Simulation summary

With MACE-MPA-0+D3(BJ) (machine-learned potential), we obtain for the ordered CuIn0.5Al0.5O2(0 1 0) surface (space group C2/m, monoclinic) (d_slab = 6.1 Å) a surface energy of 1.08 J/m2.

With vdW-DF-cx, we obtain for substitutional zirconium on the titanium site in C2 Si1 Ti1 (space group P63mc, hexagonal) (1 out of 8) (remark: doubtful: it includes the strain energy of another functional's geometry) a substitution energy of 0.53 eV.

With r²SCAN+rVV10, we obtain for substitutional nitrogen on the carbon site (site 2 of 3) in C5 Ta1 Ti4 (space group R-3m, rhombohedral) (6.67% N doping) a density of states within about 0.4 eV of the Fermi level of 0.222 states/eV per atom.

With PBE, we obtain for the Co1 Mn1 Pd2(1 1 0) surface (space group Pmmm, orthorhombic) (d_slab = 8.9 Å) a density of states within about 0.2 eV of the Fermi level of 0.995 states/eV per atom, a spin polarisation near the Fermi level of -65.67 % and a largest spin moment on one atom of 3.966 μB.